Calculated properties

Ga4AlAs3Sb2 (R3m) was studied in PBEsol, where its volume equals 25.2 Å³/atom.
Within PBEsol, a (10-10) film of Zr6VGa2 (≈13-Å-thick layer with the outermost Ga substituted by In, indices in the ordered crystal's lattice basis) is found to have a mean distance to the nearest neighbour of 2.773 Å, a height between the outermost atoms of 11.45 Å and a distance from a replaced site to the nearest atom of the rest of the film of 2.928 Å.